Crystal	Symmetry	System	Method	Remark	Result	observed
hexagonal LiTaTe$_2$	P6$_3$/mmc	-	r²SCAN	-	lowest optical phonon at the zone centre (negative if imaginary) 30.87 cm⁻¹	-
monoclinic ZnAl$_2$SnN$_4$	Pm	(001) in-plane biaxial strain of +2%	PBEsol	-	volume 12.2 Å³ per atom	-
monoclinic LaInZnTeSe$_2$	Pm	-	PBEsol	-	formation energy -0.95 eV per atom	-
Pb2CdSnTe4	P4/mmm	P4mm order with 57% unlike pairs	r²SCAN	-	volume 32.7 Å³ per atom	-
trigonal BeCdHgS$_3$	P3m1	-	MACE-MPA-0 (machine-learned potential)	without LO-TO splitting	highest zone-center phonon 565 cm⁻¹	-
monoclinic Li$_2$BaSnSTeSe$_2$	Cm	-	PBEsol	-	volume 27.0 Å³ per atom	-
Mn2CoPd9	P4/mmm	-	EV93	-	calculated band gap 0.00 eV	-
K2MnGeF6	R-3	+2% biaxial strain in the (0001) plane, other dimensions held	GW (G0W0 from HSE06)	-	calculated band gap 5.84 eV	-
rhombohedral Y$_8$AlSb$_3$Te$_4$	R$\bar{3}$m	-	PBEsol	-	volume 28.3 Å³ per atom	-
tetragonal Ti$_3$Ru$_5$	P4/mmm	-	PBEsol	without LO-TO splitting	highest zone-center phonon 348 cm⁻¹	-
rhombohedral K$_3$AuS$_2$	R32	-	r²SCAN	-	calculated band gap 1.75 eV	-
orthorhombic Sc$_3$GaO	Pmmm	-	PBEsol	-	volume 16.3 Å³ per atom	-
orthorhombic Ti$_3$NbSi$_2$	Cmmm	-	PBEsol	-	density of states within about 0.4 eV of the Fermi level 0.636 states/eV per atom; energy relative to the Fmm2 order 10.63 meV/atom	-
hexagonal TiSiC$_2$	P6$_3$mc	+1.5% axial strain in the [11$\bar{2}$0] direction	vdW-DF2	-	calculated smallest direct gap 1.273 eV	-
orthorhombic Ni$_3$Al	Cmmm	-	LDA	-	volume 10.6 Å³ per atom	-
CuAu-ordered GaP$_{0.5}$As$_{0.5}$	P$\bar{4}$m2	biaxially strained by +2% in the (001) plane, cell otherwise fixed	GW (G0W0 from PBE)	-	calculated smallest direct gap 1.256 eV	GaP0.5As0.5 (alloy, F-43m): smallest direct gap = 2.04 eV (polycrystal, 1e+17 carriers per cm³, 300 K, electroreflectance)
trigonal BScN$_2$	P$\bar{3}$m1	-	rev-vdW-DF2	-	volume 11.9 Å³ per atom	-
tetragonal FePt$_4$Zn	P4/mmm	-	LDA	-	magnetic moment 0.56 μB per atom	-
orthorhombic In$_5$AlP$_5$Sb	Pmm2	-1% axial strain in the [100] direction	r²SCAN	-	electron effective mass 0.09 electron masses	-
trigonal ordered In$_{0.25}$Al$_{0.75}$Sb$_{0.25}$As$_{0.75}$	P3m1	-	WC	-	electron effective mass 0.07 electron masses	-
Mg2SnSiN4	I-4	-1.5% biaxial strain in the (001) plane	PBEsol	-	lowest optical phonon at the zone centre (negative if imaginary) 220.8 cm⁻¹; mean electronic relative permittivity 5.257; long-wavelength refractive index (mean over directions) 2.293; birefringence (extraordinary less ordinary index) 0.090	-
trigonal CoNi$_4$Al$_5$	P3m1	at p = 2 GPa	r²SCAN	-	density of states within about 0.2 eV of the Fermi level 0.568 states/eV per atom; spin polarisation near the Fermi level -26.32 %; largest spin moment on one atom 1.550 μB	-
In2GaP2As	I4mm	-	PBEsol+D3	doubtful: it includes the strain energy of another functional's geometry	formation energy -0.03 eV per atom	-
BaCaV2O7	C2	-	HSE06	-	calculated band gap 5.05 eV	-